First-principles data

Ni₆PdCo₂(0 0 1) surface (C2/m), thickness t = 7.1 Å / HSE06 / density of states within about 0.2 eV of the Fermi level 0.176 states/eV per atom / spin polarisation near the Fermi level 34.83 % / largest spin moment on one atom 2.244 μB
Cd₂Th(11-20) surface (P6/mmm), thickness t = 5.0 Å / GGA-PBEsol (remark: doubtful) / density of states within about 0.2 eV of the Fermi level 1.073 states/eV per atom
Cu₅Ag₂(0 0 1) surface (I4/mmm), thickness t = 11.9 Å / LDA / density of states within about 0.2 eV of the Fermi level 0.304 states/eV per atom
Fe₄MnHf₅ (P4/mmm) / r²SCAN / density of states within about 0.2 eV of the Fermi level 0.318 states/eV per atom / spin polarisation near the Fermi level -49.65 %
eta-trimanganese dinitride(1 0 1) surface (I4/mmm), thickness t = 10.9 Å / GGA-PBEsol (remark: not the ground state; doubtful: the cells may be in different spin or electronic states, so their differences needn't come from the stated change) / density of states within about 0.2 eV of the Fermi level 0.838 states/eV per atom / spin polarisation near the Fermi level 11.92 % / largest spin moment on one atom 2.173 μB
GaRh₂V(1 0 0) surface (I4/mmm), thickness t = 7.8 Å / GGA-PBEsol / density of states within about 0.2 eV of the Fermi level 0.861 states/eV per atom / spin polarisation near the Fermi level 1.47 % / largest spin moment on one atom 0.805 μB
Al₃Ag(0 1 0) surface (Pmmn), thickness t = 6.0 Å / mTASK (remark: doubtful) / density of states within about 0.2 eV of the Fermi level 0.353 states/eV per atom
AgPdZr(1 1 0) surface (I4mm), thickness t = 9.8 Å / mBEEF / density of states within about 0.2 eV of the Fermi level 0.568 states/eV per atom
Bf-titanium monoboride(1 0 0) surface, thickness t = 8.1 Å / GGA-PBEsol / density of states within about 0.2 eV of the Fermi level 0.587 states/eV per atom
GaNiSc₂ (P4/mmm) / r2SCAN-L / density of states within about 0.2 eV of the Fermi level 0.595 states/eV per atom / mean Fermi velocity 3.916 10⁵ m/s
SnAu₂Ba₂(0 1 0) surface (Immm), thickness t = 9.6 Å / r2SCAN+SOC (remark: doubtful) / density of states within about 0.2 eV of the Fermi level 0.344 states/eV per atom
Nb₂TaGe₂ (P4/mbm) / r2SCAN+SOC / density of states within about 0.2 eV of the Fermi level 0.517 states/eV per atom
Pd₈SbTe₂, (100)-oriented film, ~7 Å thick, indexed on the ordered crystal's axes, outermost Te replaced by Se / WC / density of states within about 0.2 eV of the Fermi level 0.428 states/eV per atom
TiIrCoSi (F-43m), (110) surface, 6.3 Å film / r²SCAN (remark: not the ground state) / density of states within about 0.2 eV of the Fermi level 0.443 states/eV per atom / spin polarisation near the Fermi level 9.18 % / largest spin moment on one atom 1.376 μB
Pt₅Ti(1 0 0) surface (Cmmm), thickness t = 7.7 Å / GGA-PBEsol / density of states within about 0.2 eV of the Fermi level 0.830 states/eV per atom
UPb2 (Cmmm), (100) surface, 6.7 Å film / HSE06 / density of states within about 0.2 eV of the Fermi level 0.421 states/eV per atom / spin polarisation near the Fermi level -0.96 %
Zn₆CuHf₂(10-10) surface (P-3m1), thickness t = 9.2 Å / BEEF-vdW / density of states within about 0.2 eV of the Fermi level 0.626 states/eV per atom
PtBa₄P(0 0 1) surface (C2/c), thickness t = 9.5 Å / HSE06 / density of states within about 0.2 eV of the Fermi level 0.704 states/eV per atom
Pd₄RhCa₅(1 1 0) surface (P4/mmm), thickness t = 7.4 Å / MVS (remark: doubtful) / density of states within about 0.2 eV of the Fermi level 0.370 states/eV per atom
Cu₃PtCo₃(11-20) surface (R3m), thickness t = 5.1 Å / r²SCAN / density of states within about 0.2 eV of the Fermi level 0.563 states/eV per atom / largest spin moment on one atom 2.143 μB
AlGa₂Ir₃ (P4/mmm) / r2SCAN+SOC / density of states within about 0.2 eV of the Fermi level 0.316 states/eV per atom
InPtMg(1 1 0) surface (I4mm), thickness t = 14.7 Å / r²SCAN / density of states within about 0.2 eV of the Fermi level 0.336 states/eV per atom
Sc₄O(1 1 0) surface (Cmce), thickness t = 5.6 Å / r²SCAN / density of states within about 0.2 eV of the Fermi level 1.573 states/eV per atom
TiFeSi (Pnma), (010) surface, 3.9 Å film / GGA-PBEsol / density of states within about 0.2 eV of the Fermi level 0.894 states/eV per atom